{"formula": "Ba2Zn4AlGaIn2", "sg": "Amm2", "xc": "PET-MAD-S 1.6 (machine-learned potential)", "bulk elastic modulus [GPa]": 45}
{"formula": "trigonal ordered Hf0.5Ti0.5SeTe", "sg": "P-3m1, No. 164", "xc": "optB88-vdW", "bulk elastic modulus [GPa]": 32}
{"formula": "rhombohedral Ta2Mn3Si", "sg": "R-3m, No. 166", "xc": "GGA-PBEsol", "bulk elastic modulus [GPa]": 253}
{"formula": "tetragonal Sr2AuSb", "sg": "P4/mmm, No. 123", "xc": "GGA-PBEsol", "bulk elastic modulus [GPa]": 42}
{"formula": "orthorhombic K4Ca2Cd2BiSb3", "sg": "Fmm2, No. 42", "xc": "HISS", "bulk elastic modulus [GPa]": 22}
{"formula": "monoclinic ordered HfSnSe1.5S2.5", "sg": "Cm, No. 8", "xc": "PET-OMat-S+D3(BJ) (machine-learned potential)", "bulk elastic modulus [GPa]": 38}
{"formula": "monoclinic ordered Mg0.25Cd0.25Zn0.5Se0.25S0.75", "sg": "Cm, No. 8", "xc": "CAM-B3LYP", "bulk elastic modulus [GPa]": 66}
{"formula": "cubic Sc6Al2O", "sg": "Fm-3m, No. 225", "xc": "GGA-PBEsol", "bulk elastic modulus [GPa]": 84}
{"formula": "orthorhombic Mo2CoPt5", "sg": "Amm2, No. 38", "xc": "GGA-PBEsol", "bulk elastic modulus [GPa]": 288}
{"formula": "RhNiAl2", "sg": "Cmmm", "xc": "HSE03", "remark": "doubtful: it relaxed to a cell whose proportions differ from the given one's by over 8%", "bulk elastic modulus [GPa]": 190}
{"formula": "hexagonal TiCoSi", "sg": "P63mc, No. 186", "xc": "HSE", "bulk elastic modulus [GPa]": 193}
{"formula": "trigonal tellurium (Te)", "sg": "P3121, No. 152", "xc": "GGA-PBEsol", "bulk elastic modulus [GPa]": 36, "expt.": "bulk modulus 24 GPa"}
{"formula": "tetragonal Mg2ScSn", "sg": "P4/mmm, No. 123", "xc": "PET-OMat-S (machine-learned potential)", "bulk elastic modulus [GPa]": 53}
{"formula": "rhombohedral Lu2N", "sg": "R-3m, No. 166", "xc": "r2SCAN+D3(BJ)", "bulk elastic modulus [GPa]": 101}
{"formula": "hexagonal TiRuWN3", "sg": "P-6, No. 174", "xc": "MACE-MPA-0 (machine-learned potential)", "bulk elastic modulus [GPa]": 279}
{"formula": "rhombohedral Ba4N2HCl", "sg": "R-3m, No. 166", "xc": "GGA-PBEsol", "bulk elastic modulus [GPa]": 40}
{"formula": "rhombohedral Sc2NO", "sg": "R-3m, No. 166", "xc": "GGA-PBEsol", "bulk elastic modulus [GPa]": 200}
{"formula": "orthorhombic Zn7S6Te", "sg": "Imm2, No. 44", "xc": "GGA-PBEsol", "bulk elastic modulus [GPa]": 73}
{"formula": "tetragonal CuLa2N2", "sg": "I4/mmm, No. 139", "xc": "PET-MAD-S 1.6 (machine-learned potential)", "bulk elastic modulus [GPa]": 105}
{"formula": "MgY2Cd", "sg": "P4mm", "xc": "GGA-PBEsol", "bulk elastic modulus [GPa]": 46}
{"formula": "monoclinic ordered Cd0.5Zn0.5Se0.75Te0.25", "sg": "C2, No. 5", "xc": "MACE-MPA-0 (machine-learned potential)", "bulk elastic modulus [GPa]": 45}
{"formula": "tetragonal ZrAuGa2", "sg": "P4/mmm, No. 123", "xc": "PET-OMat-S (machine-learned potential)", "bulk elastic modulus [GPa]": 107}
{"formula": "Ti5MoN6", "sg": "P-3m1", "xc": "SevenNet-l3i5 (machine-learned potential)", "bulk elastic modulus [GPa]": 284}
{"formula": "monoclinic In4Al2NP5", "sg": "Pm, No. 6", "xc": "GGA-PBEsol", "bulk elastic modulus [GPa]": 79}
{"formula": "Be2Zn2STe3", "sg": "Pmm2", "xc": "HISS", "bulk elastic modulus [GPa]": 63}
{"formula": "MoAu5", "sg": "Cmmm", "xc": "GGA-PBEsol", "remark": "not the ground state", "bulk elastic modulus [GPa]": 175}
{"formula": "rhombohedral Mg2GaBiO6", "sg": "R3, No. 146", "xc": "SevenNet-l3i5 (machine-learned potential)", "bulk elastic modulus [GPa]": 143}
{"formula": "hexagonal ordered V2Ge0.5Si0.5N", "sg": "P-6m2, No. 187", "xc": "PET-OMAD-S (machine-learned potential)", "bulk elastic modulus [GPa]": 190}
{"formula": "TaFeCoSi", "sg": "F-43m", "xc": "GGA-PBEsol", "bulk elastic modulus [GPa]": 252}
{"formula": "LaGd2Al3Te6", "sg": "P1", "xc": "GGA-PBEsol", "bulk elastic modulus [GPa]": 56}
{"formula": "ScMo2B4", "sg": "Immm", "xc": "PET-OMAD-S (machine-learned potential)", "bulk elastic modulus [GPa]": 243}
{"formula": "CsCl-type PdIn", "xc": "PET-OMAD-S (machine-learned potential)", "bulk elastic modulus [GPa]": 126}